First-principles data

rev-vdW-DF2 predicts that the decomposition of surface-bound MoCl5 to surface-bound MoCl4 and Cl on Mo(110) with 23.2 coadsorbed B atoms per nm² (supercell area of 1.12 nm²) (remark: this method missed its lab check on clean surfaces' barriers; an adsorbed state may be short-lived; the saddle is mainly another motion than the bond's breaking; further bonds break past the saddle) has an E_a,rev (from separately adsorbed products) of 3.60 eV.